DFT results

| Crystal | Symmetry | System | Functional | Remark | Result |
|---|---|---|---|---|---|
| Ge<sub>2</sub>SbScTe<sub>5</sub> | P3m1 | - | rVV10 | - | second-order elastic constant C<sub>13</sub> 26.91 GPa; second-order elastic constant C<sub>33</sub> 65.66 GPa; second-order elastic constant C<sub>44</sub> 25.61 GPa |
| Sn2GeMgO4 | - | sheet | r²SCAN | doubtful | ionisation energy 4.81 eV |